When a neutral vacancy on the Bi sublattice in Pt2BiSb (platinum bismuth antimonide) (P-6m2, hexagonal) (32 atoms per supercell, pure elements as reference) is calculated with PBEsol, the energy of formation is 2.2 eV.